crystal	case	method	remark	combined adsorption energy of the two reactant molecules before reaction (negative = exothermic) [eV]	overall reaction energy, separated reactants to separated products [eV]	most favorable ΔEr among the sites examined, with reactants and products both at infinite separation [eV]	reaction energy before product desorption, relative to the separated reactants [eV]
amorphous SiO₂ with an OH coverage of 4.1 nm⁻²	etch step (*O)2SiF(OH) + HF(g) + NH3(g) → (*O)SiF2(OH) + *OH + NH3(g) (HF breaking the Si-O back bond, with NH3 as the proton's relay), initial bond lengths at one Si site: Si–F 1.59 Å, Si–O 1.59, 1.61, 1.63 Å, cell area 1.45 nm²	ωB97M-V//r²SCAN+rVV10	not checked against measurements; one patch of a glass that a learned potential made; one site of one small amorphous model; the reference surface relaxed to a lower form; the surface is metastable, as it has a lower form	-1.40	-0.38	-0.69	-1.10